Computed values

- 3C-SiC crystal (F-43m) with 1.8×10²¹ phosphorus atoms per cubic centimeter incorporated on 3.7% of its carbon sites, neutral dopants on a regular lattice, r2SCAN cell of the dopant-free crystal, SOC off: r2SCAN meta-GGA (remark: the same calculation in HSE06 missed its lab check) EF − E_VBM 2.275 eV, optical m* for n-type carriers 0.384 m₀, unscreened plasma energy ħω_p 2.54 eV
- amorphous InGaZnO₄, O atom (neighbours Zn at 1.95 Å (which has 5 O), Zn at 2.00 Å (4 O), In at 2.05 Å (6 O); 3.69 Å from the defect) at an O vacancy holding one H (charge -1; as H on metal; the missing O was bonded to 1 In and 2 Zn; nearest metals Zn at 1.9 Å, In at 2.2 Å, Zn at 2.4 Å, Ga at 3.0 Å and Zn at 3.5 Å): HSE06 ΔSCF on r2SCAN geometries (remark: not checked against measurements; a learned potential made the glass; metals trap two of the electrons, and in HSE06 such forms are almost never as stable as charge +1; without the cell's charged background, about 0.2 eV higher per unit of positive charge) O 1s BE shift vs. mean O BE of the defect-free film -1.15 eV